DFT results

Q: What does HISS give for an O vacancy near the interface of amorphous HfO2 on amorphous In3GaZn2O8 (2.9 Å into the amorphous In3GaZn2O8 from interface 1) (remark: one site in one model; one charge is only metastable; the glass itself may hold the carrier; includes a wider rearrangement of the stack; a lower structure may be missing; the same calculation in HSE06 missed its lab check)?
A: The transition level above valence band of amorphous In3GaZn2O8 (+2/+1) is 3.35 eV.

Task: estimate the HSE06 result for a-Al2O3/a-In3GaZn2O8 interface with a nearby oxygen vacancy (at a depth of 0.4 Å in amorphous Al2O3 from interface 2) (remark: one site in one model; one charge is only metastable; a nearby site is lower; a lower state of another sort isn't counted; includes a wider rearrangement of the stack; a lower structure may be missing; this method missed its lab check).
Answer: transition level above valence band of amorphous In3GaZn2O8 (+2/+1) 3.37 eV and transition level above valence band of amorphous In3GaZn2O8 (+2/0) 2.69 eV